r2SCAN+rVV10 gives isolated Nb atom on defective free-standing ML 1T-ZrS2 (one V_S, upper S sublayer) (adsorption site on approach from below) (remark: this method missed its lab check) an out-of-plane position relative to the sheet centre plane of -2.07 Å.

r2SCAN+rVV10 gives isolated Co atom on defective free-standing ML 1T-SnS2 (one V_S, upper S sublayer) (TS for passing through the sheet) an out-of-plane position relative to the sheet centre plane of 0.53 Å, a Bader charge on the Co atom of 0.19 e, a m_Hirshfeld(Co) of 1.43 Bohr magnetons, a total spin moment of the cell of 1 Bohr magnetons, a nearest-neighbour Co–Sn distance of 2.42 Å and an E_def(sheet) of 0.94 eV.